{"formula": "Na2SrThTe4", "sg": "No. 10", "xc": "r2SCAN+rVV10", "conduction-band effective mass [m_0]": 0.71}
{"formula": "MnF4", "sg": "I41md", "xc": "r2SCAN+U", "conduction-band effective mass [m_0]": 4.90}
{"formula": "AcMo3(BO3)4", "sg": "No. 155", "xc": "r2SCAN+U", "conduction-band effective mass [m_0]": 10.00}
{"formula": "Ba3LaYS6", "sg": "R-3c", "xc": "r2SCAN+rVV10", "conduction-band effective mass [m_0]": 1.20}
{"formula": "C28H34N8O4Se2", "sg": "No. 2", "xc": "r2SCAN+rVV10", "conduction-band effective mass [m_0]": 12.00}
{"formula": "PuO(OH)", "sg": "No. 11", "xc": "r2SCAN", "conduction-band effective mass [m_0]": 22.00}
{"formula": "C9H8N2", "sg": "No. 7", "xc": "r2SCAN+rVV10", "conduction-band effective mass [m_0]": 8.40}
{"formula": "Ra2YbSbO6", "sg": "No. 225", "xc": "r2SCAN", "conduction-band effective mass [m_0]": 11.00}
{"formula": "C22H16O", "sg": "P-1", "xc": "r2SCAN+rVV10", "conduction-band effective mass [m_0]": 26.00}
{"formula": "ZnScInSe3", "sg": "No. 63", "xc": "r2SCAN+rVV10", "conduction-band effective mass [m_0]": 1.00}
{"formula": "Tl2CuCrBr6", "sg": "No. 225", "xc": "r2SCAN+U+rVV10", "conduction-band effective mass [m_0]": 0.89}
{"formula": "Rb2TiTeO6", "sg": "No. 146", "xc": "r2SCAN", "conduction-band effective mass [m_0]": 0.99}